Calculated properties

Calculations on thermal ALD of Mo on Mo(321) from MoO2(acac)2, then Si2H6 (doses: 10 Pa for 2 s then 100 Pa for 10 s, with 5 s purges, acac: acetylacetonate) with a mean-field microkinetic model on r²SCAN+rVV10//rev-vdW-DF2 (worse than guessing on published processes) (remark: this model missed its lab check; every site acts as a step edge in the model; the precursor already loosens a ligand as it lands; the model has no sink for the precursor's carbon, so any that stays limits growth; saturation is unsure, as dense layers rebuild the surface; no growth of Mo, with solid MoSi2 favoured; that may be false, as this functional puts deposition too far uphill) yield a net Mo growth per cycle (100 °C) of 0.00 atoms/nm², a net Mo growth per cycle (300 °C) of 0.00 atoms/nm² and a net Mo growth per cycle (400 °C) of 0.00 atoms/nm².

Calculations on thermal ALD of MoSi2 on Mo/Si-terminated tetragonal MoSi2(110) from MoH2Cp2, then SiH3N(CH3)2 (doses: 10 Pa for 2 s then 100 Pa for 10 s, with 5 s purges) with a mean-field microkinetic model on rev-vdW-DF2 (worse than guessing on published processes) (remark: this model missed its lab check; the precursor already loosens a ligand as it lands; the model has no sink for the precursor's carbon, so any that stays limits growth; no growth of MoSi2, with solid SiC favoured; that may be false, as this functional puts deposition too far uphill) yield a net Mo growth per cycle (100 °C) of 0.00 atoms/nm² and a net Si growth per cycle (100 °C) of 0.00 atoms/nm².

Calculations on thermal ALD of Mo5Si3 on Si-terminated Mo5Si3(110) from MoF6, then SiH4, then H2 (doses: 10 Pa for 2 s then 100 Pa for 10 s then 100 Pa for 10 s, with 5 s purges) with a mean-field microkinetic model on RPBE//rev-vdW-DF2 (worse than guessing on published processes) (remark: this model missed its lab check; some by-products' volatility is assumed; saturation is unsure, as dense layers rebuild the surface; no growth of Mo5Si3; that may be false, as this functional puts deposition too far uphill) yield a net Mo growth per cycle (100 °C) of 0.00 atoms/nm², a net Si growth per cycle (100 °C) of 0.00 atoms/nm², a net Mo growth per cycle (200 °C) of 0.00 atoms/nm² and a net Si growth per cycle (200 °C) of 0.00 atoms/nm².

With a mean-field microkinetic model on rev-vdW-DF2 (worse than guessing on published processes), we obtain for thermal MoBr4/NH3/H2 ALD of Mo2N on β-Mo2N(001) with Mo/N termination (doses: 10 Pa for 2 s then 100 Pa for 10 s then 100 Pa for 10 s, with 5 s purges) (remark: this model missed its lab check; the model lacks some of a nitride's states, so a lack of growth may be false; growth from the precursor alone may be false; saturation is unsure, as dense layers rebuild the surface; no growth of Mo2N; that may be false, as this functional puts deposition too far uphill) a net Mo growth per cycle (100 °C) of 0.00 atoms/nm², a net N growth per cycle (100 °C) of 0.00 atoms/nm², a net Mo growth per cycle (200 °C) of 0.00 atoms/nm², a net N growth per cycle (200 °C) of 0.00 atoms/nm², a net Mo growth per cycle (300 °C) of 0.092 atoms/nm² and a net N growth per cycle (300 °C) of 0.092 atoms/nm².

With a mean-field microkinetic model on rev-vdW-DF2 (worse than guessing on published processes), we obtain for Mo3Si thermal ALD with alternating MoO2Cl2 and SiH2Cl2 pulses, MoO2Cl2 first, on Si-terminated Mo3Si(110) (doses: 10 Pa for 2 s then 100 Pa for 10 s, with 5 s purges) (remark: this model missed its lab check; some by-products' volatility is assumed; saturation is unsure, as dense layers rebuild the surface; no growth of Mo3Si, with solid SiO2 favoured; that may be false, as this functional puts deposition too far uphill) a net Mo growth per cycle (300 °C) of 0.00 atoms/nm² and a net Si growth per cycle (300 °C) of 0.0084 atoms/nm².